Task: estimate the LAK on r2SCAN geometries result for a Zn atom (bonded to 4 O at 1.89 to 2.01 Å) in a-In–Ga–Zn–O with cation ratio In:Ga:Zn = 1:3:2 (non-defective cell, melt-quench realization 5) (remark: such values missed their lab check; a learned potential made the glass).
Answer: ⁶⁷Zn quadrupole coupling constant (C_Q) 18.9 MHz